Simulation summary

[DFT-HSE06] CdAl2O4 [Pnma]: calculated E_gap = 4.44 eV
[Boltzmann equation in r2SCAN] Ge3P4 [P-43m], temperature: 300: isotropic average of the lattice thermal conductivity at 300 K at the r2SCAN level = 24.6 W m-1 K-1, κ_lat along the lowest-conductivity axis (T = 300 K, BTE, r²SCAN) = 24.60 W m-1 K-1, lattice thermal conductivity anisotropy ratio κ_max/κ_min at 300 K (BTE, r2SCAN) = 1.00, r2SCAN BTE mode-averaged phonon linewidth normalized by frequency at 300 K = 0.28 %, coherence fraction κC/(κP + κC) at 300 K from r2SCAN BTE calculations = 0.46 %
[G0W0 with spin-orbit coupling] cesium strontium iodide (CsSrI3) [Cmcm]: calculated E_gap = 6.03 eV
[DFT-HSE06] MnTeO4 [P2/c]: calculated min. direct gap = 2.13 eV, crystal density = 5.78 g/cm^3
[r2SCAN+rVV10] Ca2(O2)Cl2 [C2/m]: crystal density = 2.59 g/cm^3, energy above the convex hull of competing phases = 64 meV/atom, cohesive energy = 4.60 eV atom⁻¹
[DFT-HSE06] KNiO2 [C2/m], temperature: 300: four-phonon scattering rate normalized to the total rate for heat-carrying phonons at 300 K (BTE at the HSE06 level) = 17.4 %, MFP below which phonons contribute 50% of κ_lat at 300 K (HSE06, BTE) = 7.7 nm
[DFT-r2SCAN] Y2Sc4SiS5 [C2/m]: plasma frequency anisotropy ωp,mid/ωp,max along the principal axes = 0.98, solar absorptance αs (flat surface) = 47 %, light transmittance τv of a layer of thickness 200 nm under daylight illumination = 1 %, −Re(ε)/Im(ε) at a wavelength of 555 nm = 0.00, reflectance R at λ = 555 nm = 23 %, reflectance difference between polarizations at 555 nm = 3 points
[DFT-r2SCAN] Mo(411): surface energy per unit area = 3.34 J m⁻²; vs experiment: Mo (Im-3m): mean surface energy = 1.96 J/m² (at melting point)
[DD-r2SCANH with spin-orbit coupling] RaPbF6 [P21/c]: smallest vertical gap relative to the band gap Eg, both from DD-r2SCANH = 0.00 eV
[DFT-r2SCAN] Cu4AlSi [P3m1], (10-11) surface: surface energy per unit area = 1.11 J m⁻²
[DFT-HSE06] lead chromium oxide (Pb3CrO6) [P-1]: enthalpy of formation = -1.30 eV atom⁻¹
[DFT-r2SCAN] calcium platinum silicide (CaPtSi) [P213], (210) facet: electron work function = 3.84 eV
[DFT-r2SCAN] yttrium silver indium telluride (Y2AgInTe4) [R3m], carriers: holes, per-atom: 0.1: r2SCAN superconducting transition temperature at a doping of 0.1 holes per atom = 0.5 K, anisotropic Tc at a doping of 0.1 holes per atom (r2SCAN) = 0.5 K, λ (r2SCAN, 0.1 holes/atom) = 0.45, logarithmic average phonon frequency ω_log at 0.1 holes per atom in r2SCAN = 7.0 meV
[r2SCAN+rVV10] barium tin sulfide (BaSn3S4) [R3], (11-20) facet: surface energy per unit area = 0.41 J m⁻²
[DFT-r2SCAN] niobium vanadium carbide (Nb2VC2) [C2/m]: enthalpy of formation = -0.61 eV atom⁻¹
[DFT-PBEsol] Nb2ON2F [Cmmm]: V/N = 11.8 Å^3/atom
[DFT-r2SCAN] intermetallic Ca2Cu9Au [Cmmm]: bulk resistivity at room temperature = 7.0 μΩ-cm
[DFT-PBEsol] scandium zirconium nitride (ScZr2N3) [P-3m1], (10-12) facet: surface energy per unit area = 1.57 J m⁻²
[AMSET without the carriers' screening of phonons (r2SCAN's bands fitted to HSE06's, with spin-orbit coupling)] marcasite-type RuTe2 [Pnnm], temperature: 900, bands: hse06, carriers: electrons, doping: 19: AMSET-predicted Seebeck coefficient α at 900 K for 10¹⁹ cm⁻³ electron doping = -547 uV/K, n-type PF_max at 900 K calculated with AMSET = 62.2 μW/(cm K²), peak n-type thermoelectric power factor S²σ at 900 K along the most favorable axis, from AMSET = 80.1 μW/(cm K²), ratio of the maximum n-type power factor along the best axis to the worst-axis power factor at the same carrier concentration (AMSET, 900 K) = 1.8, maximum n-type thermoelectric figure of merit at 900 K for an assumed κL = 2.13
[Boltzmann equation in r2SCAN+rVV10] CuAuWTe4 [Ama2]: coherence fraction κC/(κP + κC) at 300 K from r2SCAN BTE calculations = 2.46 %, lattice thermal conductivity anisotropy ratio κ_max/κ_min at 300 K (BTE, r2SCAN) = 2.51, κ_lat along the lowest-conductivity axis (T = 300 K, BTE, r²SCAN) = 1.02 W m-1 K-1, r2SCAN BTE mode-averaged phonon linewidth normalized by frequency at 300 K = 1.55 %, κl,avg (300 K, phonon BTE, r2SCAN) = 1.97 W m-1 K-1
[phonons at Γ and the response to a field (r2SCAN+rVV10)] lead tin selenide (PbSn3Se4) [P21/m]: total (electronic + ionic) dielectric constant passed to AMSET = 34.2, effective polar optical phonon energy = 20 meV
[DFT-r2SCAN] intermetallic Pd2Ga2Al(0001) [P-3m1]: electron work function = 4.58 eV
[DFT-r2SCAN] rubidium tantalum oxide (Rb8Ta6O19) [I4/m], (101) facet: ionisation energy = 4.45 eV
[DFT-r2SCAN] lenaite (FeAgS2): enthalpy of formation = -0.44 eV atom⁻¹
[r2SCAN+rVV10] CdB4N4 [P-6m2]: net magnetic moment μ = 0.00 Bohr magnetons per atom
[DFT-r2SCAN] Fe3GaGeTe3 [P-3m1]: enthalpy of formation = -0.16 eV atom⁻¹
[optB86b-vdW] lithium yttrium copper telluride (Li2YCu2Te4) [P-3m1]: V/N = 24.1 Å^3/atom
[r2SCAN+rVV10] hcp Xe [P63/mmc]: crystal density = 3.79 g/cm^3, energy above the convex hull of competing phases = -169 meV/atom, cohesive energy = 0.17 eV atom⁻¹; vs experiment: Xe (fcc, Fm-3m): cohesive energy = 0.17 eV per atom (low temperature); Xe (solid, Fm-3m): density = 3.779 g/cm³ (0 K)
[DFT-r2SCAN] Sr2Pb [P63/mmc], (10-11) surface: electron work function = 2.17 eV
[r2SCAN+U] CuMoO2 [R-3m], temperature: 300 (remark: without scattering by spins): phonon thermal conductivity κph in the direction where it is highest, from the Boltzmann equation with r2SCAN+U at 300 K = 33.32 W m-1 K-1, average lattice thermal conductivity of the isotopically pure crystal at 300 K (BTE, r2SCAN+U) = 25.95 W m-1 K-1, lattice thermal conductivity along the a axis at 300 K from the Boltzmann transport equation with r2SCAN+U = 20.00 W m-1 K-1, lattice contribution to the thermal conductivity along b at 300 K (Peierls–Boltzmann equation, r2SCAN with a Hubbard U correction) = 20.00 W m-1 K-1, κL along c at 300 K (r2SCAN+U, phonon BTE) = 33.32 W m-1 K-1
[DFT-r2SCAN] GaV4N3 [P63/mmc], spin-orbit: if heavy: Allen-Dynes logarithmic average frequency ωln (r2SCAN, any SOC correction included) = 31.7 meV, r2SCAN London penetration depth λL in the clean limit, including any SOC correction = 102 nm, intrinsic coherence length ξ0 (r²SCAN, SOC-corrected where applicable) = 50 nm, relative spread of the superconducting gap over the Fermi surface (r2SCAN, with any SOC correction) = 44 %, product λ⟨ω²⟩ of EPC constant and mean square phonon frequency in r2SCAN, with any SOC correction = 903 meV²
[DFT-r2SCAN] lithium vanadium oxide (LiVO3) [Cc]: V/N = 15.2 Å^3/atom